Calculated properties

When Y2ScAs3 in P-3m1 is calculated with r2SCAN, the L* is 68, the a* coordinate in CIELAB color space is -1, the b* is 1 and the C* value in CIELAB color space is 1.
We ran r2SCAN on orthorhombic Pd2PtZn4 in #65 and found that its Re εr at 633 nm wavelength is -11 and its absorptive part ε2 of the complex permittivity for 633 nm light is 12.
We ran r2SCAN+rVV10 on monoclinic Hf3TeBr7 in #8 and found that its number of 5d electrons per hafnium atom in filled states is 2.8, its number of 5s electrons per tellurium atom in filled states is 1.8, its tellurium 5s band centre (filled states only, valence band top at zero) is -11.06 eV, its number of 5p electrons per tellurium atom in filled states is 4.3, its tellurium 5p band centre (filled states only, valence band top at zero) is -2.50 eV and its number of 4p electrons per bromine atom in filled states is 5.3.
When tetragonal RbPaSe2S in #123 is calculated with r2SCAN+rVV10, the number of 4p electrons per rubidium atom in filled states is 6.0, the rubidium 4p band centre (filled states only, valence band top at zero) is -10.65 eV, the number of 6d electrons per protactinium atom in filled states is 2.8, the number of 5f electrons per protactinium atom in filled states is 1.7, the protactinium 5f band centre (filled states only, valence band top at zero) is -1.71 eV and the number of 4p electrons per selenium atom in filled states is 4.5.